First-principles data

Formula & Symmetry & Theory & Volume [Å³ per atom] \\
\hline
Hf3Te2 & I4/mmm & PBE & 26 \\